Simulation summary

crystal, system, functional, remark, C_Q (e²qQ/h) of ¹⁷O [MHz], asymmetry parameter η of the electric field gradient tensor
melt-quenched amorphous InGaZnO4 (quench rate 270 K/ps), "O atom (of a hydroxyl; neighbours Zn at 2.01 Å (which has 5 O), In at 2.14 Å (5 O); H at 0.979 Å; 0.98 Å from the defect) at an O vacancy holding two H (charge +2; as one H on metal and a hydroxyl; the missing O was bonded to 2 In and 1 Ga; nearest metals Ga at 1.8 Å, In at 2.4 Å, Zn at 2.9 Å, In at 3.0 Å and In at 3.7 Å)", r²SCAN, such values missed their lab check; a learned potential made the glass, -5.66, 0.75